## Ga2PAs (space group Pmn21)
PET-OMAD-S (machine-learned potential) results
bulk modulus K: 71 GPa

## SrBa (space group Pm-3m)
PET-MAD-S 1.6 (machine-learned potential) results
bulk modulus K: 7 GPa

## Na3Li3Bi2 (space group P-6m2)
PBE results
bulk modulus K: 21 GPa

## VTi2C3 (space group Immm)
PET-MAD-S 1.6 (machine-learned potential) results
bulk modulus K: 238 GPa

## AlTi2As (space group Imm2)
MACE-MPA-0 (machine-learned potential) results
bulk modulus K: 137 GPa

## Cu4ScY3 (space group Im-3m)
PBE results
bulk modulus K: 74 GPa

## Cd4Se3S (space group P-43m)
PET-MAD-S 1.6 (machine-learned potential) results
bulk modulus K: 51 GPa

## Pt2PdCs2S4 (space group C2/m)
PET-MAD-S 1.6 (machine-learned potential) results
bulk modulus K: 27 GPa

## SnSiO4 (space group Pmmm)
PBEsol results
bulk modulus K: 228 GPa

## Mg2Zn2SnGe3O12 (space group R3)
MACE-MPA-0 (machine-learned potential) results
bulk modulus K: 155 GPa

## CrAl3Cd2S8 (space group R-3m)
PBE results
bulk modulus K: 80 GPa

## RuZrBa2O6 (space group P4/mmm)
MACE-MPA-0 (machine-learned potential) results
bulk modulus K: 156 GPa